Calculated properties

## K2ClF (space group P4/mmm)
PET-MAD-S 1.6 (machine-learned potential) results
V/N: 26.1 Å³/atom

## Au2CdSiSe4 (space group I-4)
DFT (PBEsol) results
remark: doubtful
electronic DOS in a window of about ±0.2 eV centered on the Fermi energy: 0.018 states/eV per atom